DFT results

Calculations on the gas-phase protonolysis WOCl4 + CH3C(O)OH → WO(CH3C(O)O)Cl3 + HCl with ωB97M-V//ωB97X-D3(BJ) yield an Eckart tunneling correction factor for the highest transition state at 100 °C of 1, an Eckart tunneling correction factor for the highest transition state at 200 °C of 1, an Eckart tunneling correction factor for the highest transition state at 300 °C of 1 and an Eckart tunneling correction factor for the highest transition state at 400 °C of 1.
With ωB97M-V//ωB97X-D3(BJ), we obtain for the gas-phase metathesis of Si(OCH3)4 with SiH3N(CH3)2 to form Si(N(CH3)2)(OCH3)3 and SiH3OCH3 an Eckart tunneling correction factor for the highest transition state at 100 °C of 1, an Eckart tunneling correction factor for the highest transition state at 200 °C of 1, an Eckart tunneling correction factor for the highest transition state at 300 °C of 1 and an Eckart tunneling correction factor for the highest transition state at 400 °C of 1.
With ωB97M-V//ωB97X-D3(BJ), we obtain for the gas-phase silylation Ni(CH2CHCH2)Cp + SiHCl3 → Ni(SiCl3)Cp + CH3CHCH2 an Eckart transmission coefficient at 100 °C for the highest-energy transition state of the singlet path of 1.5, an Eckart transmission coefficient at 200 °C for the highest-energy transition state of the singlet path of 1.3, an Eckart transmission coefficient at 300 °C for the highest-energy transition state of the singlet path of 1.2 and an Eckart transmission coefficient at 400 °C for the highest-energy transition state of the singlet path of 1.1.
Calculations on the gas-phase proton-transfer reaction Hf(CH3O)4 + N2H4 → Hf(NH2NH)(CH3O)3 + CH3OH with ωB97M-V//ωB97X-D3(BJ) yield an Eckart tunneling correction factor for the highest transition state at 100 °C of 1, an Eckart tunneling correction factor for the highest transition state at 200 °C of 1, an Eckart tunneling correction factor for the highest transition state at 300 °C of 1 and an Eckart tunneling correction factor for the highest transition state at 400 °C of 1.
With ωB97M-V//ωB97X-D3(BJ), we obtain for the gas-phase protolysis Pt(MeCp)(CH3)3 + CH3C(O)OH → Pt(CH3C(O)O)(CH3)3 + MeCpH (MeCpH: 1-methylcyclopentadiene) an Eckart tunneling correction factor for the highest transition state at 100 °C of 4.5, an Eckart tunneling correction factor for the highest transition state at 200 °C of 2.5, an Eckart tunneling correction factor for the highest transition state at 300 °C of 1.9 and an Eckart tunneling correction factor for the highest transition state at 400 °C of 1.6.
With ωB97M-V//ωB97X-D3(BJ), we obtain for the gas-phase ligand exchange PtH2(MeCp)(CH3) + SiH4 → PtH3(MeCp) + SiH3CH3 an Eckart tunneling correction factor for the highest transition state at 100 °C of 1.1, an Eckart tunneling correction factor for the highest transition state at 200 °C of 1, an Eckart tunneling correction factor for the highest transition state at 300 °C of 1 and an Eckart tunneling correction factor for the highest transition state at 400 °C of 1.
With ωB97M-V//ωB97X-D3(BJ), we obtain for the gas-phase protolysis NbH3Cp2 + HCl → NbH2Cp2Cl + H2 an Eckart tunneling correction factor for the highest transition state at 100 °C of 1.2, an Eckart tunneling correction factor for the highest transition state at 200 °C of 1.1, an Eckart tunneling correction factor for the highest transition state at 300 °C of 1.1 and an Eckart tunneling correction factor for the highest transition state at 400 °C of 1.
With ωB97M-V//ωB97X-D3(BJ), we obtain for the gas-phase proton-transfer reaction GaH2F + H2 → GaH3 + HF an Eckart tunneling correction factor for the highest transition state at 100 °C of 1.9, an Eckart tunneling correction factor for the highest transition state at 200 °C of 1.5, an Eckart tunneling correction factor for the highest transition state at 300 °C of 1.3 and an Eckart tunneling correction factor for the highest transition state at 400 °C of 1.2.